crystal & space group & functional & result \\
\hline
Ti₂Ta₆W & No. 164 & DFT (r2SCAN) & field gradient Vzz (Ti) -1.01 ×10²¹ V/m²; field gradient's asymmetry (Ti) 0.00; quadrupole coupling size (Ti) 6.02 MHz; highest NQR line (Ti) 1.29 MHz; field gradient Vzz (W) -2.34 ×10²¹ V/m²; field gradient's asymmetry (W) 0.00 \\
Ba₂Sr₂Cu & No. 123 & DFT (r2SCAN) & field gradient Vzz (Sr) -5.74 ×10²¹ V/m²; field gradient's asymmetry (Sr) 0.00; quadrupole coupling size (Sr) 42.3 MHz; highest NQR line (Sr) 7.05 MHz; field gradient Vzz (Cu) 2.01 ×10²¹ V/m²; field gradient's asymmetry (Cu) 0.00 \\
Fe₃RhPd₂ & No. 65 & DFT (r2SCAN) & field gradient Vzz (Rh) 1.29 ×10²¹ V/m²; field gradient's asymmetry (Rh) 0.23; field gradient Vzz (Pd) 3.84 ×10²¹ V/m²; field gradient's asymmetry (Pd) 0.10; quadrupole coupling size (Pd) 61.4 MHz; highest NQR line (Pd) 18.4 MHz \\
InZrS₂ & No. 160 & DFT (r2SCAN) & field gradient Vzz (In) 11.7 ×10²¹ V/m²; field gradient's asymmetry (In) 0.00; quadrupole coupling size (In) 218 MHz; highest NQR line (In) 36.4 MHz; field gradient Vzz (Zr) -2.25 ×10²¹ V/m²; field gradient's asymmetry (Zr) 0.00 \\
K5LiBr6 & C2/m & r2SCAN+rVV10 & field gradient Vzz (Li) -0.012 ×10²¹ V/m²; field gradient's asymmetry (Li) 0.13; quadrupole coupling size (Li) 0.012 MHz; highest NQR line (Li) 0.006 MHz \\
Ca₆AsP₂N & No. 14 & DFT (r2SCAN) & field gradient Vzz (N) 1.29 ×10²¹ V/m²; field gradient's asymmetry (N) 0.94; quadrupole coupling size (N) 0.636 MHz; highest NQR line (N) 0.626 MHz \\
Pu₂Ti₂O₇ & No. 12 & r2SCAN+U & field gradient Vzz (Ti) 3.21 ×10²¹ V/m²; field gradient's asymmetry (Ti) 0.10; quadrupole coupling size (Ti) 19.1 MHz; highest NQR line (Ti) 4.10 MHz \\
Ca₃Ir(CN)₃ & No. 176 & DFT (r2SCAN) & field gradient Vzz (N) -3.07 ×10²¹ V/m²; field gradient's asymmetry (N) 0.84; quadrupole coupling size (N) 1.52 MHz; highest NQR line (N) 1.46 MHz \\